Simulation summary

compound  space group  system  theory  result  measured
V6MoFe  Pm-3  -  SCAN+rVV10  density of states N(E) averaged over approximately E$_{F}$ ± 0.2 eV 0.986 states/eV per atom; energy per atom referenced to the P4/mmm structure 68.57 meV per atom  -
Sc$_{2}$FeGe$_{4}$Sn$_{2}$  I4/mmm  -  MACE-MPA-0 (machine-learned potential)  mean atomic volume 19.5 Å³/atom  -
Co$_{2}$PtPd  P4/mmm  under uniaxial strain of -0.5% in the [001] direction  LDA  magnetic moment 1.08 μ_B/atom  -
cubic indium digermanate  -  under uniaxial strain of -1.2% in the [110] direction  r2SCAN  theoretical energy band gap 2.06 eV  unstrained In2Ge2O7 (C2/m): band gap 4.43 eV
Ba2SnSeS6  Pmn21  -  r2SCAN  density 4.244 g/cm^3; mean nearest-neighbour distance 2.534 angstrom; a-axis length 6.958 angstrom; b 6.512 angstrom; unit-cell parameter c 11.48 angstrom; ⟨d⟩ from the Se site to its 6 NNs 2.594 angstrom  -
Au4AlGa3O8  P1  -  r2SCAN  m$_{e}$* 0.89 m₀  -
PtNi3Al4  Im-3m  -  r2SCAN  bulk modulus B$_{0}$ 183 GPa  -
Mn$_{3}$CoMoGe$_{3}$  P6$_{3}$22  -  PBEsol  mean atomic volume 13.8 Å³/atom  -
Cs$_{3}$Cu$_{2}$I  P4/mmm  -  LDA  formation enthalpy -0.27 eV per atom  -
Rb$_{2}$Li$_{2}$ZrSe$_{4}$  C222  -  r2SCAN  bulk modulus B$_{0}$ 17 GPa  -
CoWAs$_{2}$  P6$_{3}$/mmc  -  MACE-MPA-0 (machine-learned potential)  C$_{44}$ 119.9 GPa; Poisson's ratio ν$_{H}$ in the Hill approximation 0.314; polycrystalline P-wave velocity 4.943 km s⁻¹; polycrystalline transverse sound velocity 2.572 km s⁻¹; θ$_{D}$ from the mean sound velocity 347.3 K  -
AgAlS2  R3m  -  LDA  median of the optical transition energies 5.345 eV  -